Computed values

compound; symmetry; case; theory; remark; result
PdAuIn2; Fm-3m; -; PBEsol; -; bulk modulus 116 GPa
MgCd₂ZnSe₄; P3m1; (112̄0)-oriented surface, 8.4 Å thick layer; SevenNet-l3i5 (machine-learned potential); -; surface energy 0.28 J/m²
BiIn₂SbTe₆; Cm; neutral Cu interstitial, supercell size: 30 atoms, reference: pure elements; rVV10; -; defect formation energy 0.49 eV
Cu2ZnSnSe4; I-42m; Ru substituting for Cu, 1 in 8; PBEsol; doubtful; substitution energy 2.16 eV
ordered Zr₀.₂₅Ti₁.₇₅C; Pm; neutral vacant Ti site (site 5 of 5), supercell size: 36 atoms, reference: pure elements; HSE06; doubtful: it includes the strain energy of another functional's geometry; defect formation energy 4.67 eV
MnFe₄Ni; Amm2; (010)-oriented surface, 4.2 Å thick layer; r2SCAN; doubtful; work function 3.87 eV
HfCoSi; Pnma; Mo substituting for Co, 1 in 8; optB88-vdW; doubtful: it includes the strain energy of another functional's geometry; substitution energy 1.49 eV
Bi₂O₂Se; I4/mmm; substitutional Te on the Se site, 1/5 substitution; AM05; doubtful: it includes the strain energy of another functional's geometry; substitution energy 0.49 eV
La₂PdCuO₆; -; (11-20) film, ca. 8 Å thick, outermost oxygen exchanged for selenium; PBEsol+U; doubtful: a missing or small moment may come from starting with too little spin, or none; density of states within about 0.2 eV of the Fermi level 0.438 states/eV per atom
La₅AuSn₂; Pbam; substitutional Sb on the Sn site, dopant: Sb, 25%; r2SCAN; -; density of states within about 0.4 eV of the Fermi level 0.958 states/eV per atom
MgCdHg3S5; R3m; -; HSE06; -; energy of formation -0.62 eV per atom
Mg₂Ga; R32; (101̄0)-oriented surface, 7.7 Å thick layer; HSE06; -; work function 3.39 eV
Ti2Se3; P21/m; (010) surface, 8.8 Å film; HSEsol; doubtful: this k-mesh is coarse for a metal; work function 4.75 eV
SrAg₂InGa; Imm2; neutral Ag antisite on the In site, supercell size: 25 atoms; PBEsol; -; density of states within about 0.4 eV of the Fermi level 0.480 states/eV per atom
MgCd₂Zn₄Te₇; R3m; neutral O interstitial, supercell size: 42 atoms, reference: pure elements; SOGGA; doubtful: it includes the strain energy of another functional's geometry; defect formation energy -0.69 eV
Li₂S; P6₃/mmc; (112̄0)-oriented surface, 5.8 Å thick layer; r2SCAN; -; "mean distance to the nearest neighbour 2.297 Å; distance between the film's outermost nuclei 3.818 Å"
Fe₂Pt; Fd3̄m; substitutional Ir on the Pt site, 1/8 substitution; r2SCAN+rVV10; doubtful: it includes the strain energy of another functional's geometry; substitution energy 0.54 eV
ordered Ga₀.₈₇₅Al₀.₁₂₅Sb; Pmm2; neutral vacant Ga site (site 1 of 5), supercell size: 32 atoms, reference: pure elements; PBEsol; -; defect formation energy 1.95 eV
GdIrIn; P31m; substitutional Rh on the Ir site (next to 6 Gd and 3 In), 1/9 substitution; HSEsol; -; "density of states within about 0.4 eV of the Fermi level 0.516 states/eV per atom; spin polarisation near the Fermi level 9.45 %; net spin moment of the cell 64.58 μB; largest spin moment on one atom 7.121 μB"
PbSn5SeS5; P1; -; r2SCAN; doubtful: it relaxed to a cell whose proportions differ from the given one's by over 8%; volume 26.8 Å³ per atom
Cd3HgSe2Te2; Amm2; neutral Se vacancy (next to 2 Cd and 2 Hg), 32-atom cell; PBE0+SOC; -; "calculated widest gap near the Fermi level 1.915 eV; calculated gap between filled and empty levels 1.915 eV"
CuZn₂P₂O₈; P1̄; (001)-oriented surface, 18.4 Å thick layer; HSE06; -; ionization potential 8.67 eV
GdV₄Mn₃O₁₂; Im3̄; substitutional Co on the Mn site, 1/6 substitution; r2SCAN; -; substitution energy 2.00 eV
Hf₂TaNb₃W₂Si₄; Pm; -; PET-OMAD-S (machine-learned potential); -; "shear modulus (Hill average) 82.52 GPa; Young's modulus (Hill average) 214.0 GPa; highest zone-centre vibration of the computed cell 385.6 cm⁻¹; energy of mixing from HfTa2WSi2 and HfNb2WSi2 in the Fmm2 structure 0.008 meV/atom; Poisson's ratio (Hill average) 0.297; longitudinal speed of sound in a polycrystal 5.045 km/s"
Ca₈As₅Se; I4̄; neutral vacant Ca site (site 1 of 2), supercell size: 28 atoms, reference: pure elements; BLYP; doubtful: it includes the strain energy of another functional's geometry; defect formation energy 3.18 eV
SrYAuSe₃; P2₁/m; (010)-oriented surface, 8.2 Å thick layer; optB88-vdW; -; ionization potential 5.87 eV
BaCuBiAs; P4/nmm; -; PBEsol; -; volume 26.7 Å³ per atom
MgNi4As2; P42/mnm; -; PBEsol; -; energy of formation -0.36 eV per atom
Zr6AlN; R-3; (11-20) surface, 8.4 Å film; PBEsol; -; work function 3.56 eV
Y₂GeAs; -; (010) film, thickness ≈ 11 Å, indices referred to the ordered cell; PBEsol; -; density of states within about 0.2 eV of the Fermi level 0.480 states/eV per atom
TaMo₂; P3̄m1; substitutional Mn on the Mo site (next to 2 Mo and 6 Ta), 1/24 substitution; r2SCAN; -; substitution energy 0.69 eV
Rb2PdF3Br; Amm2; neutral Pd vacancy, 28-atom cell; DD-r2SCANH; doubtful; calculated widest gap near the Fermi level 2.383 eV